DFT results

oxygen vacancy (V_O) close to the interface between amorphous Al2O3 and amorphous InGaZnO4, 2.5 Å into the amorphous InGaZnO4 from interface 2, total charge +1, reaction: H in the O vacancy → the vacancy + H on a nearby anion by r²SCAN (remark: one path at one site in one model; an end point may not be fully relaxed; may include a change elsewhere in the stack; the end is hardly a minimum; more than one step, with one saddle converged; the products have a lower arrangement; only H's modes are counted, with one too many at the saddle; not checked against measurements) -> zero-point correction to the forward barrier (with hydrogen) -0.018 eV, zero-point correction to the forward barrier (with deuterium) -0.013 eV, zero-point correction to the reverse barrier (with hydrogen) -0.103 eV, zero-point correction to the reverse barrier (with deuterium) -0.073 eV, zero-point correction to the reaction energy (with hydrogen) 0.085 eV, zero-point correction to the reaction energy (with deuterium) 0.060 eV
near-interface O vacancy in a-Al2O3/β-Ga2O3(-201), 3.1 Å into the amorphous Al2O3 from interface 1, total charge +1, reaction: H in the O vacancy → the vacancy + H on a nearby anion by r²SCAN (remark: one path at one site in one model; the reactants have a lower arrangement; only H's modes are counted, with one too many at the saddle; not checked against measurements) -> zero-point correction to the forward barrier (with hydrogen) 0.063 eV, zero-point correction to the forward barrier (with deuterium) 0.044 eV, zero-point correction to the reverse barrier (with hydrogen) -0.069 eV, zero-point correction to the reverse barrier (with deuterium) -0.049 eV, zero-point correction to the reaction energy (with hydrogen) 0.132 eV, zero-point correction to the reaction energy (with deuterium) 0.093 eV
near-interface regular Si-Si bond in SiO2 on Si(001), 0.2 Å into the amorphous SiO2 from interface 2, total charge +1, reaction: Si-H-Si → Si-Si + H on a nearby anion by r²SCAN (remark: one path at one site in one model; the products have a lower arrangement; only H's modes are counted; not checked against measurements) -> zero-point correction to the forward barrier (with hydrogen) -0.101 eV, zero-point correction to the forward barrier (with deuterium) -0.072 eV, zero-point correction to the reverse barrier (with hydrogen) -0.181 eV, zero-point correction to the reverse barrier (with deuterium) -0.128 eV, zero-point correction to the reaction energy (with hydrogen) 0.079 eV, zero-point correction to the reaction energy (with deuterium) 0.056 eV
regular Zn–O bond near the interface between amorphous InGa3Zn2O8 and amorphous HfO2 on top of it, 0.2 Å into the amorphous InGa3Zn2O8 from interface 2, total charge 0, reaction: Zn-O + H2 → Zn-H + H-O by r²SCAN (remark: one path at one site in one model; only H's modes are counted; not checked against measurements) -> zero-point correction to the forward barrier (with hydrogen) -0.061 eV, zero-point correction to the forward barrier (with deuterium) -0.043 eV, zero-point correction to the reverse barrier (with hydrogen) -0.125 eV, zero-point correction to the reverse barrier (with deuterium) -0.089 eV, zero-point correction to the reaction energy (with hydrogen) 0.065 eV, zero-point correction to the reaction energy (with deuterium) 0.046 eV
an N dangling bond (backed by three Ga) near the interface of SiO2 on the polar faces of GaN, 0.8 Å into the GaN from interface 2, the N face, (000-1), of GaN against SiO2, total charge 0, reaction: N-H → bare N + H on a nearby anion by r²SCAN (remark: one path at one site in one model; only H's modes are counted, with one too many at the saddle; not checked against measurements) -> zero-point correction to the forward barrier (with hydrogen) -0.140 eV, zero-point correction to the forward barrier (with deuterium) -0.099 eV, zero-point correction to the reverse barrier (with hydrogen) -0.121 eV, zero-point correction to the reverse barrier (with deuterium) -0.086 eV, zero-point correction to the reaction energy (with hydrogen) -0.019 eV, zero-point correction to the reaction energy (with deuterium) -0.013 eV
Ge2Si≡Si• center near the interface of HfO2/SiO2 with Si0.75Ge0.25(001) coherently strained to Si, 0.6 Å into the Si0.75Ge0.25 from interface 4, the lower (001) face of Si0.75Ge0.25 against SiO2, total charge 0, reaction: Si• + H2 → Si-H + H by r²SCAN (remark: one path at one site in one model; the released atom ends up bonded, not free; an end point may not be fully relaxed; the path dips below its end; only H's modes are counted; the same calculation in HSE06 missed its lab check) -> zero-point correction to the forward barrier (with hydrogen) -0.153 eV, zero-point correction to the forward barrier (with deuterium) -0.108 eV, zero-point correction to the reverse barrier (with hydrogen) -0.136 eV, zero-point correction to the reverse barrier (with deuterium) -0.096 eV, zero-point correction to the reaction energy (with hydrogen) -0.017 eV, zero-point correction to the reaction energy (with deuterium) -0.012 eV
oxygen vacancy (V_O) close to the interface between amorphous HfO2 and amorphous InGaZnO4, 0.7 Å into the amorphous HfO2 from interface 2, total charge 0, reaction: the O vacancy + H2 → 2 H on its cations by r²SCAN (remark: one path at one site in one model; a lower spin state wasn't relaxed; only H's modes are counted; not checked against measurements) -> zero-point correction to the forward barrier (with hydrogen) -0.161 eV, zero-point correction to the forward barrier (with deuterium) -0.114 eV, zero-point correction to the reverse barrier (with hydrogen) -0.140 eV, zero-point correction to the reverse barrier (with deuterium) -0.099 eV, zero-point correction to the reaction energy (with hydrogen) -0.021 eV, zero-point correction to the reaction energy (with deuterium) -0.015 eV
Ge•(Si₂Ge) dangling bond near the relaxed Si0.25Ge0.75(001)/SiO2 boundary, 0.9 Å into the Si0.25Ge0.75 from interface 1, total charge +1, reaction: Ge-H + H on an anion → bare Ge + H2 by r²SCAN (remark: one path at one site in one model; the reactants have a lower arrangement; only H's modes are counted; the same calculation in HSE06 missed its lab check) -> zero-point correction to the forward barrier (with hydrogen) -0.127 eV, zero-point correction to the forward barrier (with deuterium) -0.090 eV, zero-point correction to the reverse barrier (with hydrogen) 0.018 eV, zero-point correction to the reverse barrier (with deuterium) 0.013 eV, zero-point correction to the reaction energy (with hydrogen) -0.145 eV, zero-point correction to the reaction energy (with deuterium) -0.102 eV
oxygen vacancy (V_O) close to the interface between amorphous Al2O3 and amorphous InGa3Zn2O8, 0.8 Å into the amorphous InGa3Zn2O8 from interface 2, total charge +1, reaction: H in the O vacancy → the vacancy + H on a nearby anion by r²SCAN (remark: one path at one site in one model; only H's modes are counted; not checked against measurements) -> zero-point correction to the forward barrier (with hydrogen) -0.045 eV, zero-point correction to the forward barrier (with deuterium) -0.032 eV, zero-point correction to the reverse barrier (with hydrogen) -0.167 eV, zero-point correction to the reverse barrier (with deuterium) -0.118 eV, zero-point correction to the reaction energy (with hydrogen) 0.122 eV, zero-point correction to the reaction energy (with deuterium) 0.086 eV
near-interface Si dangling bond with three Si back-bonds at Al2O3/Si(001), 0.5 Å into the Si from interface 2, the lower (001) face of Si against Al2O3, total charge 0, reaction: Si• + H2O → Si-OH + H by r²SCAN (remark: one path at one site in one model; the released atom ends up bonded, not free; the start was held apart, and is no minimum; the path dips below its start; only H's modes are counted; not checked against measurements) -> zero-point correction to the forward barrier (with hydrogen) -0.237 eV, zero-point correction to the forward barrier (with deuterium) -0.168 eV, zero-point correction to the reverse barrier (with hydrogen) -0.131 eV, zero-point correction to the reverse barrier (with deuterium) -0.092 eV, zero-point correction to the reaction energy (with hydrogen) -0.106 eV, zero-point correction to the reaction energy (with deuterium) -0.075 eV
an O vacancy near the interface of SiO2 on Si0.75Ge0.25(001) strained to Si, 5.7 Å into the amorphous SiO2 from interface 1, total charge 0, reaction: Si-Si + H2 → Si-H + H-Si by r²SCAN (remark: one path at one site in one model; only H's modes are counted; not checked against measurements) -> zero-point correction to the forward barrier (with hydrogen) -0.032 eV, zero-point correction to the forward barrier (with deuterium) -0.023 eV, zero-point correction to the reverse barrier (with hydrogen) -0.103 eV, zero-point correction to the reverse barrier (with deuterium) -0.073 eV, zero-point correction to the reaction energy (with hydrogen) 0.071 eV, zero-point correction to the reaction energy (with deuterium) 0.050 eV
dangling bond on an In atom bonded to two As and one O, close to the interface of In-terminated InAs(001) with HfO2, 0.3 Å into the InAs from interface 1, the upper cation-terminated (001) face of InAs against HfO2, total charge +1, reaction: In-H + H on an anion → bare In + H2 by r²SCAN (remark: one path at one site in one model; only H's modes are counted; not checked against measurements) -> zero-point correction to the forward barrier (with hydrogen) -0.102 eV, zero-point correction to the forward barrier (with deuterium) -0.072 eV, zero-point correction to the reverse barrier (with hydrogen) -0.018 eV, zero-point correction to the reverse barrier (with deuterium) -0.012 eV, zero-point correction to the reaction energy (with hydrogen) -0.085 eV, zero-point correction to the reaction energy (with deuterium) -0.060 eV
regular O site near the interface between amorphous InGaZn4O7 and amorphous Al2O3 on top of it, 2.2 Å into the amorphous InGaZn4O7 from interface 1, total charge +1, reaction: O-H → H on another O, sought towards the channel's middle by r²SCAN (remark: one path at one site in one model; only H's modes are counted; not checked against measurements) -> zero-point correction to the forward barrier (with hydrogen) -0.145 eV, zero-point correction to the forward barrier (with deuterium) -0.102 eV, zero-point correction to the reverse barrier (with hydrogen) -0.144 eV, zero-point correction to the reverse barrier (with deuterium) -0.102 eV, zero-point correction to the reaction energy (with hydrogen) -0.001 eV, zero-point correction to the reaction energy (with deuterium) -0.001 eV
a Si dangling bond (backed by one Ge, one O and one Si) near the interface of SiO2 on Si0.5Ge0.5(001) strained to Si, 0.7 Å into the Si0.5Ge0.5 from interface 2, total charge 0, reaction: Si• + H2 → Si-H + H by r²SCAN (remark: one path at one site in one model; the released atom ends up bonded, not free; only H's modes are counted; the same calculation in HSE06 missed its lab check) -> zero-point correction to the forward barrier (with hydrogen) -0.123 eV, zero-point correction to the forward barrier (with deuterium) -0.087 eV, zero-point correction to the reverse barrier (with hydrogen) -0.143 eV, zero-point correction to the reverse barrier (with deuterium) -0.101 eV, zero-point correction to the reaction energy (with hydrogen) 0.020 eV, zero-point correction to the reaction energy (with deuterium) 0.014 eV
oxygen vacancy (V_O) close to the interface between amorphous Al2O3 and amorphous SiO2, 0.6 Å into the amorphous Al2O3 from interface 1, total charge +1, reaction: H in the O vacancy → the vacancy + H on a nearby anion by r²SCAN (remark: one path at one site in one model; only H's modes are counted; not checked against measurements) -> zero-point correction to the forward barrier (with hydrogen) -0.104 eV, zero-point correction to the forward barrier (with deuterium) -0.073 eV, zero-point correction to the reverse barrier (with hydrogen) -0.157 eV, zero-point correction to the reverse barrier (with deuterium) -0.111 eV, zero-point correction to the reaction energy (with hydrogen) 0.054 eV, zero-point correction to the reaction energy (with deuterium) 0.038 eV
oxygen vacancy (V_O) close to the interface between amorphous Al2O3 and amorphous In3GaZn2O8, 2.4 Å into the amorphous In3GaZn2O8 from interface 2, total charge 0, reaction: the O vacancy + H2 → 2 H on its cations by r²SCAN (remark: one path at one site in one model; only H's modes are counted; not checked against measurements) -> zero-point correction to the forward barrier (with hydrogen) -0.140 eV, zero-point correction to the forward barrier (with deuterium) -0.099 eV, zero-point correction to the reverse barrier (with hydrogen) -0.108 eV, zero-point correction to the reverse barrier (with deuterium) -0.077 eV, zero-point correction to the reaction energy (with hydrogen) -0.031 eV, zero-point correction to the reaction energy (with deuterium) -0.022 eV
O vacancy near the o-Hf0.5Zr0.5O2(100)/a-SiO2 interface, 1.8 Å into the amorphous SiO2 from interface 1, total charge +1, reaction: Si-H-Si → Si-Si + H on a nearby anion by r²SCAN (remark: one path at one site in one model; only H's modes are counted; not checked against measurements) -> zero-point correction to the forward barrier (with hydrogen) -0.077 eV, zero-point correction to the forward barrier (with deuterium) -0.054 eV, zero-point correction to the reverse barrier (with hydrogen) -0.146 eV, zero-point correction to the reverse barrier (with deuterium) -0.103 eV, zero-point correction to the reaction energy (with hydrogen) 0.069 eV, zero-point correction to the reaction energy (with deuterium) 0.049 eV
a Ga dangling bond (backed by three N) near the interface of Si3N4 on the polar faces of Al0.25Ga0.75N, 0.6 Å into the Al0.25Ga0.75N from interface 1, the metal face, (0001), of Al0.25Ga0.75N against Si3N4, total charge 0, reaction: Ga-H + H′2 → Ga-H′ + HH′ by r²SCAN (remark: one path at one site in one model; the bonds that change differ from those named; only H's modes are counted; not checked against measurements) -> zero-point correction to the forward barrier (with hydrogen) 0.013 eV, zero-point correction to the forward barrier (with deuterium) 0.009 eV, zero-point correction to the reverse barrier (with hydrogen) 0.014 eV, zero-point correction to the reverse barrier (with deuterium) 0.010 eV, zero-point correction to the reaction energy (with hydrogen) -0.001 eV, zero-point correction to the reaction energy (with deuterium) 0.000 eV
regular O site near the interface between amorphous InGaZnO4 and amorphous SiO2 on top of it, model 2, 1.3 Å into the amorphous InGaZnO4 from interface 2, total charge +1, reaction: O-H → H on another O, sought towards the channel's middle by r²SCAN (remark: one path at one site in one model; only H's modes are counted; not checked against measurements) -> zero-point correction to the forward barrier (with hydrogen) -0.146 eV, zero-point correction to the forward barrier (with deuterium) -0.104 eV, zero-point correction to the reverse barrier (with hydrogen) -0.145 eV, zero-point correction to the reverse barrier (with deuterium) -0.102 eV, zero-point correction to the reaction energy (with hydrogen) -0.002 eV, zero-point correction to the reaction energy (with deuterium) -0.001 eV
silicon dangling bond back-bonded to three carbon atoms near the interface of SiO2 with the (11-20) face of 4H-SiC, 0.8 Å into the 4H-SiC from interface 2, total charge 0, reaction: Si• + H2 → Si-H + H by r²SCAN (remark: one path at one site in one model; the H2 is bound to the site; only H's modes are counted; the same calculation in HSE06 missed its lab check) -> zero-point correction to the forward barrier (with hydrogen) -0.110 eV, zero-point correction to the forward barrier (with deuterium) -0.078 eV, zero-point correction to the reverse barrier (with hydrogen) -0.048 eV, zero-point correction to the reverse barrier (with deuterium) -0.034 eV, zero-point correction to the reaction energy (with hydrogen) -0.062 eV, zero-point correction to the reaction energy (with deuterium) -0.044 eV
near-interface Ge dangling bond with three Ge back-bonds at Al2O3/Ge(001), 0.6 Å into the Ge from interface 2, the lower (001) face of Ge against Al2O3, total charge 0, reaction: Ge• + H2O → Ge-OH + H by r²SCAN (remark: one path at one site in one model; the bonds that change differ from those named; the released atom ends up bonded, not free; the start is hardly a minimum; only H's modes are counted, with one too many at the saddle; not checked against measurements) -> zero-point correction to the forward barrier (with hydrogen) -0.055 eV, zero-point correction to the forward barrier (with deuterium) -0.039 eV, zero-point correction to the reverse barrier (with hydrogen) -0.061 eV, zero-point correction to the reverse barrier (with deuterium) -0.043 eV, zero-point correction to the reaction energy (with hydrogen) 0.006 eV, zero-point correction to the reaction energy (with deuterium) 0.004 eV
oxygen vacancy near the Al2O3/GaN(0001) interface, 4.8 Å into the amorphous Al2O3 from interface 1, the Ga face, (0001), of GaN against Al2O3, total charge 0, reaction: the O vacancy + H2 → 2 H on its cations by r²SCAN (remark: one path at one site in one model; only H's modes are counted; not checked against measurements) -> zero-point correction to the forward barrier (with hydrogen) -0.053 eV, zero-point correction to the forward barrier (with deuterium) -0.038 eV, zero-point correction to the reverse barrier (with hydrogen) -0.063 eV, zero-point correction to the reverse barrier (with deuterium) -0.044 eV, zero-point correction to the reaction energy (with hydrogen) 0.009 eV, zero-point correction to the reaction energy (with deuterium) 0.007 eV
regular Al-O bond near the interface of a-Al2O3 deposited on bixbyite In2O3(001), 0.4 Å into the amorphous Al2O3 from interface 1, total charge 0, reaction: Al-O + H2 → Al-H + H-O by r²SCAN (remark: one path at one site in one model; the bonds that change differ from those named; only H's modes are counted, with one too many at the saddle; not checked against measurements) -> zero-point correction to the forward barrier (with hydrogen) -0.009 eV, zero-point correction to the forward barrier (with deuterium) -0.007 eV, zero-point correction to the reverse barrier (with hydrogen) -0.064 eV, zero-point correction to the reverse barrier (with deuterium) -0.045 eV, zero-point correction to the reaction energy (with hydrogen) 0.055 eV, zero-point correction to the reaction energy (with deuterium) 0.039 eV
near-interface V_O in a Hf0.5Zr0.5O2/SiO2/Si(001) heterostructure, 4.6 Å into the amorphous Hf0.5Zr0.5O2 from interface 2, the first interface of SiO2 with Hf0.5Zr0.5O2, total charge +1, reaction: H in the O vacancy → the vacancy + H on a nearby anion by r²SCAN (remark: one path at one site in one model; an end point may not be fully relaxed; the reactants have a lower arrangement; the end differs between HSE06 and r2SCAN; only H's modes are counted; not checked against measurements) -> zero-point correction to the forward barrier (with hydrogen) -0.048 eV, zero-point correction to the forward barrier (with deuterium) -0.034 eV, zero-point correction to the reverse barrier (with hydrogen) -0.158 eV, zero-point correction to the reverse barrier (with deuterium) -0.111 eV, zero-point correction to the reaction energy (with hydrogen) 0.110 eV, zero-point correction to the reaction energy (with deuterium) 0.078 eV
regular Al-O bond near the interface of Al2O3 on As-terminated In0.5Ga0.5As(001), 1.0 Å into the amorphous Al2O3 from interface 1, the upper As-terminated (001) face of In0.5Ga0.5As against Al2O3, total charge 0, reaction: Al-O + H2O → Al-OH + H-O by r²SCAN (remark: one path at one site in one model; the bonds that change differ from those named; the reactants have a lower arrangement; only H's modes are counted; not checked against measurements) -> zero-point correction to the forward barrier (with hydrogen) -0.122 eV, zero-point correction to the forward barrier (with deuterium) -0.087 eV, zero-point correction to the reverse barrier (with hydrogen) -0.120 eV, zero-point correction to the reverse barrier (with deuterium) -0.085 eV, zero-point correction to the reaction energy (with hydrogen) -0.003 eV, zero-point correction to the reaction energy (with deuterium) -0.002 eV
a regular O atom near the interface of amorphous HfO2 on amorphous In3GaZn2O8, 4.0 Å into the amorphous In3GaZn2O8 from interface 1, total charge +1, reaction: O-H → H on another O, sought towards the channel's middle by r²SCAN (remark: one path at one site in one model; the products have a lower arrangement; only H's modes are counted, with one too many at the saddle; not checked against measurements) -> zero-point correction to the forward barrier (with hydrogen) -0.069 eV, zero-point correction to the forward barrier (with deuterium) -0.049 eV, zero-point correction to the reverse barrier (with hydrogen) -0.073 eV, zero-point correction to the reverse barrier (with deuterium) -0.051 eV, zero-point correction to the reaction energy (with hydrogen) 0.003 eV, zero-point correction to the reaction energy (with deuterium) 0.002 eV
an O vacancy near the interface of HfO2 on Si(001), 1.1 Å into the amorphous HfO2 from interface 1, the upper (001) face of Si against HfO2, total charge +1, reaction: H in the O vacancy → the vacancy + H on a nearby anion by r²SCAN (remark: one path at one site in one model; the products have a lower arrangement; only H's modes are counted; not checked against measurements) -> zero-point correction to the forward barrier (with hydrogen) -0.060 eV, zero-point correction to the forward barrier (with deuterium) -0.042 eV, zero-point correction to the reverse barrier (with hydrogen) -0.170 eV, zero-point correction to the reverse barrier (with deuterium) -0.120 eV, zero-point correction to the reaction energy (with hydrogen) 0.110 eV, zero-point correction to the reaction energy (with deuterium) 0.078 eV
a Si dangling bond (backed by two Si and one O) near the interface of HfO2/SiO2 on Si(001), 0.6 Å into the Si from interface 1, the upper (001) face of Si against SiO2, total charge 0, reaction: Si-H → H in one of that atom's back bonds by r²SCAN (remark: one path at one site in one model; the end is hardly a minimum; only H's modes are counted, with one too many at the saddle; the same calculation in HSE06 missed its lab check) -> zero-point correction to the forward barrier (with hydrogen) -0.033 eV, zero-point correction to the forward barrier (with deuterium) -0.023 eV, zero-point correction to the reverse barrier (with hydrogen) -0.005 eV, zero-point correction to the reverse barrier (with deuterium) -0.003 eV, zero-point correction to the reaction energy (with hydrogen) -0.028 eV, zero-point correction to the reaction energy (with deuterium) -0.020 eV
oxygen vacancy (V_O) close to the interface between amorphous HfO2 and amorphous In2O3, 0.6 Å into the amorphous In2O3 from interface 1, total charge 0, reaction: the O vacancy + H2 → 2 H on its cations by r²SCAN (remark: one path at one site in one model; only H's modes are counted; not checked against measurements) -> zero-point correction to the forward barrier (with hydrogen) -0.148 eV, zero-point correction to the forward barrier (with deuterium) -0.105 eV, zero-point correction to the reverse barrier (with hydrogen) -0.070 eV, zero-point correction to the reverse barrier (with deuterium) -0.049 eV, zero-point correction to the reaction energy (with hydrogen) -0.078 eV, zero-point correction to the reaction energy (with deuterium) -0.055 eV
oxygen vacancy (V_O) close to the interface between amorphous La2O3 and amorphous SiO2, 1.8 Å into the amorphous La2O3 from interface 1, total charge +2, reaction: H in the O vacancy + H on a nearby anion → the vacancy + H2 by r²SCAN (remark: one path at one site in one model; only H's modes are counted; not checked against measurements) -> zero-point correction to the forward barrier (with hydrogen) -0.066 eV, zero-point correction to the forward barrier (with deuterium) -0.047 eV, zero-point correction to the reverse barrier (with hydrogen) -0.036 eV, zero-point correction to the reverse barrier (with deuterium) -0.026 eV, zero-point correction to the reaction energy (with hydrogen) -0.030 eV, zero-point correction to the reaction energy (with deuterium) -0.021 eV
O dangling bond (backed by one Ge) near the interface of GeO2 on Ge(001), 5.0 Å into the amorphous GeO2 from interface 2, total charge 0, reaction: O-H + H′2 → O-H′ + HH′ by r²SCAN (remark: one path at one site in one model; only H's modes are counted; not checked against measurements) -> zero-point correction to the forward barrier (with hydrogen) -0.023 eV, zero-point correction to the forward barrier (with deuterium) -0.016 eV, zero-point correction to the reverse barrier (with hydrogen) -0.024 eV, zero-point correction to the reverse barrier (with deuterium) -0.017 eV, zero-point correction to the reaction energy (with hydrogen) 0.001 eV, zero-point correction to the reaction energy (with deuterium) 0.000 eV
an O vacancy near the interface of amorphous HfO2 on amorphous Al2O3, 0.1 Å into the amorphous Al2O3 from interface 1, total charge +2, reaction: H in the O vacancy + H on a nearby anion → the vacancy + H2 by r²SCAN (remark: one path at one site in one model; only H's modes are counted; not checked against measurements) -> zero-point correction to the forward barrier (with hydrogen) -0.137 eV, zero-point correction to the forward barrier (with deuterium) -0.097 eV, zero-point correction to the reverse barrier (with hydrogen) -0.020 eV, zero-point correction to the reverse barrier (with deuterium) -0.014 eV, zero-point correction to the reaction energy (with hydrogen) -0.117 eV, zero-point correction to the reaction energy (with deuterium) -0.083 eV